Computed values

Q: What does r²SCAN give for the (11-20) surface of Rb2LiAlF6 (space group P-3m1) (5.9 Å film)?
A: The surface energy per unit area is 0.31 J/m^2.

Task: estimate the r²SCAN result for Cd substituting for Mg (site 2 of 3) in Mg6LaCu2 (space group P4/mmm) (1 in 24).
Answer: lattice constant a 4.303 Å, cell length c 10.53 Å, avg. dopant–NN distance (12 neighbors) 3.121 Å and change in average atomic volume -0.472 %

Task: estimate the r2SCAN+rVV10 result for the (110) facet of Fe5GaTi4 (space group P4/mmm) (4.1 Å thick film) (remark: doubtful).
Answer: DOS within ~0.2 eV of E_F 0.839 states/eV per atom, spin polarization near the Fermi level -37.40 % and max. atomic spin moment m_s 2.490 μ_B

Task: estimate the r²SCAN result for a neutral Sr vacancy in SrCa2YPt (space group P4/mmm) (30-atom cell, from the pure elements).
Answer: formation enthalpy 0.99 eV

Task: estimate the r2SCAN+D3(BJ) result for AcOSbSe2 (space group P4/nmm).
Answer: lattice constant a 4.151 Å, cell length c 14.52 Å, density 6.940 g/cm^3, mean nearest-neighbour distance 2.583 Å and mean interlayer d-spacing 14.52 Å

Q: What does HSE give for AlB2P3 (space group Pmm2)?
A: The calculated maximum bandgap in the neighbourhood of the Fermi energy is 1.193 eV and the calculated HOMO-LUMO gap is 1.193 eV.

Q: What does r2SCAN+rVV10 give for In incorporated on the Mo sublattice in MoS2Te2Ti (space group P-6m2) (1/4 substitution)?
A: The substitution energy E_sub is 2.86 eV.

Task: estimate the r²SCAN result for the neutral O vacancy (next to 2 Ge) in melilite CoGe2O7Sr2 (supercell size: 48 atoms, reference: pure elements).
Answer: formation enthalpy 3.74 eV